Calculated properties

compound & symmetry & system & theory & remark & result \\
\hline
Ni$_{5}$Ge & C2/m & (100)-oriented surface, top layer a half layer of NiGe, then 2 Ni & r2SCAN & - & surface energy 2.1 J/m² \\
Ruddlesden-Popper Sr$_{2}$CoO$_{4}$ & - & (101)-oriented surface, top layer CoO, then O & r2SCAN & - & work function 4.9 eV \\
Ti$_{2}$Pt$_{2}$SnSi & Pm & $\mathrm{B_{Si}}$ defect, 1a site at (0.25, 0, 0.24) & r²SCAN with HSE06 band edges & - & unpaired electrons (charge +1) 0.00; unpaired electrons (charge 0) 1; unpaired electrons (charge -1) 0.00 \\
CsSi(P$_{2}$O$_{7}$)F & P2$_{1}$ & $\mathrm{As_{Si}}$ defect, under the most favorable growth conditions for the defect & r²SCAN with HSE06 band edges & further charges may be stable & formation energy with Fermi level at valence band top (charge +1) -2.28 eV; formation energy with Fermi level at valence band top (charge 0) 0.85 eV; formation energy with Fermi level at valence band top (charge -1) 4.31 eV \\
monoclinic ZrO2 & P21/c & Al on Zr's site next to La on Zr's site & PBE0 & the host may rearrange around Al_Zr–La_Zr(0) & binding energy (positive if they attract) (Al_Zr(0) + La_Zr(0) → Al_Zr–La_Zr(0)) 2.07 eV \\
Lu$_{2}$Ti$_{4}$O$_{11}$ & C2/c & $\mathrm{Ti_{Lu}}$ defect & r²SCAN with HSE06 band edges & further charges may be stable & zero phonon line (hole capture at charge 0) 3.81 eV; relaxation energy (hole capture at charge 0) 0.84 eV; mean phonon energy (hole capture at charge 0) 78 meV; lower bound on the Huang Rhys factor (hole capture at charge 0) 10.7; classical barrier to nonradiative capture (hole capture at charge 0) 2.63 eV; emission peak if radiative (hole capture at charge 0) 2.97 eV \\
hexagonal Laves phase TaFe$_{2}$ & - & Si in dilute solid solution & r2SCAN & it replaces Fe; with a chemical potential of -0.05 eV for the replaced atom & heat of solution from its element -1.68 eV \\
alpha-PbO2-type germanium dioxide & - & $\mathrm{Ge_{i}}$ defect, under the most favorable growth conditions for the defect & r²SCAN with HSE06 band edges & further charges may be stable & formation energy with Fermi level at valence band top (charge +4) -5.89 eV \\
LaCuTeS & P2$_{1}$/c & electron trapped by its own lattice distortion & r2SCAN & no self-trapped carrier was found & trapping energy 0.00 eV \\
zincblende cadmium sulfide & - & $\mathrm{N_{S}}$ defect & r²SCAN with HSE06 band edges & - & transition level above valence band (+3/+2) 0.18 eV; transition level below conduction band (+3/+2) 1.93 eV; transition level above valence band (0/-1) 0.67 eV; transition level below conduction band (0/-1) 1.44 eV \\
double perovskite Sr$_{2}$CaTeO$_{6}$ & - & (010)-oriented surface, top layer O, then O and SrO & r2SCAN & - & surface energy 1.4 J/m² \\
X1-gadolinium oxyorthosilicate & - & - & r2SCAN & - & net magnetic moment 0.0 μB per atom \\